Q: What does r2SCAN+U give for pseudobrookite MgTi2O5 (temperature: 300, grain: 50)?
A: The κ_L along c at room temperature (r2SCAN+U, phonon BTE) is 10.77 W/(m·K).

Task: estimate the r2SCAN+U result for beta-LaSc3(BO3)4 (temperature: 300).
Answer: κ_L along c at room temperature (r2SCAN+U, phonon BTE) 2.73 W/(m·K)
Experimentally, LaSc3(BO3)4 (monoclinic, C2/c) has a thermal conductivity of 3.2 W/(m K) (single crystal, 300 K, undoped).

Q: What does r2SCAN+U give for Ce1 F1 O4 V1 [Pnma, no. 62] (temperature: 300)?
A: The κ_L along c at room temperature (r2SCAN+U, phonon BTE) is 1.78 W/(m·K).

Q: What does r2SCAN+U give for brunogeierite (Fe2GeO4) (remark: without scattering by spins)?
A: The κ_L along c at room temperature (r2SCAN+U, phonon BTE) is 12.72 W/(m·K).

Task: estimate the r2SCAN+U result for Bi1 Cr1 F1 O4 [P21/c, no. 14] (temperature: 300).
Answer: κ_L along c at room temperature (r2SCAN+U, phonon BTE) 1.11 W/(m·K)